Computed values

| crystal | symmetry | method | remark | result |
|---|---|---|---|---|
| Tl2Cd5Se8 | I-4m2 | r²SCAN+rVV10 | - | density 6.13 g/cm³; energy above competing phases 30 meV/atom; cohesive energy 2.75 eV/atom |
| monoclinic Mg5HgO6 | C2/m | DFT-r2SCAN | - | density 5.66 g/cm³; energy above competing phases 123 meV/atom; cohesive energy 4.60 eV/atom |
| orthorhombic TmNiSn | Pnma | r²SCAN+rVV10 | - | shear modulus 49 GPa; Young's modulus 128 GPa |
| monoclinic Pd5Te2 | C2/m | DFT-r2SCAN | with most of the surface rearranged | elongation of the equilibrium shape 1.06; flatness of the equilibrium shape 1.049; formation energy of a 5 nm particle -0.180 eV per atom |